Simulation summary

Ba2InMoO6 in I4/mmm by r2SCAN+U → max. atomic-sphere spin moment m_s 0.52 μ_B
Rb3CaMn2Br9 in P-3m1 by r2SCAN+U+rVV10 → max. atomic-sphere spin moment m_s 4.52 μ_B
K4RuO4 in I4/m by r2SCAN meta-GGA → max. atomic-sphere spin moment m_s 1.00 μ_B
RuP2O7 in P-1 by r2SCAN meta-GGA → max. atomic-sphere spin moment m_s 1.13 μ_B
Ti2SnTaO8 in Cmmm by r2SCAN+U → max. atomic-sphere spin moment m_s 0.35 μ_B
BaMnN2 in Cmce by r2SCAN meta-GGA → max. atomic-sphere spin moment m_s 1.93 μ_B, energy change from the most favourable altermagnetic order to the most favourable competing order -171 meV per magnetic atom
NiSnCl6 in P-31c by r2SCAN+U+rVV10 → max. atomic-sphere spin moment m_s 1.67 μ_B
chiolite-type Na5Cr3F14 by r2SCAN+U → max. atomic-sphere spin moment m_s 2.40 μ_B, average spin splitting within 1 eV below the valence band maximum 0.003 eV, mean spin-splitting energy over the first 1 eV of the unoccupied bands 0.003 eV
Sc2VInN in P4/mmm by r2SCAN meta-GGA → max. atomic-sphere spin moment m_s 1.71 μ_B
RbTiPo2 in C2/c by r2SCAN+rVV10 → max. atomic-sphere spin moment m_s 0.97 μ_B
Tl3MgNi2F9 in P-3m1 by r2SCAN+U → max. atomic-sphere spin moment m_s 1.76 μ_B
trirutile CoTa2O6 by r2SCAN+U → max. atomic-sphere spin moment m_s 2.62 μ_B, energy change from the most favourable altermagnetic order to the most favourable competing order -3.3 meV per magnetic atom